{"formula": "SiAs2Se5", "sg": "P21/c", "xc": "r²SCAN+rVV10", "enthalpy of formation [eV per atom]": -0.27}
{"formula": "NaBaOsReO6", "sg": "F-43m", "xc": "DFT-HSE06", "enthalpy of formation [eV per atom]": -1.69}
{"formula": "Ba2WPN5", "sg": "Pnma", "xc": "DFT-r2SCAN", "calculated smallest direct band-gap energy E_g,dir [eV]": 2.57}
{"formula": "ZnMnO2", "sg": "Pca21", "xc": "r²SCAN+U", "net magnetic moment μ [μB/atom]": 0.00}
{"formula": "HgIn2SnAs4", "sg": "I-42m", "case": "start: HSE06", "xc": "G₀W₀@HSE06 with spin-orbit coupling", "class margin from G₀W₀ quasiparticle energies [eV]": 0.06, "signed inversion gap at the G0W0 level (negative when bands are inverted) [eV]": -0.22}
{"formula": "CoWBO6", "sg": "C2", "xc": "r²SCAN+U", "calculated energy gap [eV]": 1.78}
{"formula": "NiFe2S3", "sg": "R-3c", "xc": "DFT-r2SCAN", "enthalpy of formation [eV per atom]": -0.43}
{"formula": "SrLaAlO4 (LSAO)", "sg": "I4mm", "xc": "DFT-r2SCAN", "enthalpy of formation [eV per atom]": -3.44}